DFT results

1. C6H16CoN10O8 (P-1), +3.6% biaxial strain in the (001) plane, other dimensions held: rVV10 magnetic moment 0.07 μB/atom
2. DyTlSe2 (R-3m): DFT-HSE06 (remark: doubtful: the run may have ended in a false, metastable or unconverged electronic or spin state) magnetic moment 1.23 μB/atom
3. NiRh7Pd2 (C2): HISS magnetic moment 1.18 μB/atom
4. Cr2 Mg2 O7 (C2/m, no. 12), parallel spin alignment: DFT-HSE06 magnetic moment 0.18 μB/atom
5. Ag1 Nd1 Se1 Te1 (R-3m, no. 166): r2SCAN0 magnetic moment 0.75 μB/atom
6. Co3 Fe1 Mn1 Ni3 (Cccm, no. 66): DFT-r2SCAN magnetic moment 1.74 μB/atom
7. Fe7 Sn1 (I4/mmm, no. 139), uniaxial [001] strain of -2%: DFT-r2SCAN magnetic moment 2.22 μB/atom
8. ordered Hf<sub>0.5</sub>Zr<sub>0.5</sub>Co<sub>2</sub> (P-3m1, no. 164): OFR2 magnetic moment 0.50 μB/atom
9. CoIr4Zn (P4/mmm): PBEsol+SOC magnetic moment 0.21 μB/atom
10. MgMnSn (P4/nmm), spins alternating (110) planes: DFT-PBEsol magnetic moment 0.00 μB/atom
11. Cr1 Ge1 Mn1 V1 (F-43m, no. 216), uniaxial [110] strain of -2.4%: WC (remark: doubtful: differences from other cells or methods may come from unequal k-meshes, smearings or other settings) magnetic moment 0.45 μB/atom
12. Te5 V1 (Cmcm, no. 63): DFT-HSE06 magnetic moment 0.17 μB/atom
13. Fe1 I1 O1 (P2/c, no. 13): optB88-vdW magnetic moment 0.00 μB/atom
14. Co1 Ir1 Pt1 Ti1 (F-43m, no. 216): DFT-HSE06 (remark: doubtful) magnetic moment 0.42 μB/atom
15. Rh3Ni (P63/mmc): DFT (LDA) magnetic moment 0.50 μB/atom
16. Cr2 Si2 Y1 (I4/mmm, no. 139), -1% (001) biaxial strain: DFT-r2SCAN magnetic moment 0.00 μB/atom
17. LiCrO2 (C2/m), -0.75% biaxial strain in the (001) plane: DFT-PBEsol magnetic moment 0.00 μB/atom
18. ordered PdCoSi<sub>0.75</sub>Ge<sub>0.25</sub> (Pm, no. 6): DFT-r2SCAN magnetic moment 0.37 μB/atom
19. C1 Gd2 N2 O2 (P-3m1, no. 164), +0.75% (0001) biaxial strain: MS1 magnetic moment 2.00 μB/atom
20. Cl1 Fe1 Mo1 Se4 (P4/nmm, no. 129): rVV10 magnetic moment 0.00 μB/atom
21. V2Al5Fe (Cmmm), at 2.5 GPa: DFT-PBEsol magnetic moment 0.54 μB/atom
22. Ge1 O6 V2 (C2/m, no. 12), ferromagnetic order: DFT-PBEsol magnetic moment 0.22 μB/atom
23. Ac1 Mn1 O6 Te1 (P-31m, no. 162): DFT-r2SCAN (remark: not the ground state) magnetic moment 0.33 μB/atom
24. Al3 Ga2 Mn1 Y3 (P-62m, no. 189): DFT-r2SCAN magnetic moment 0.32 μB/atom